1. acetic acid/Cu(110) adsorption system with a clean substrate surface, coverage 0.93 per nm², intact: vdW-DF2 shortest bond from adsorbate O to surface Cu 2.15 Å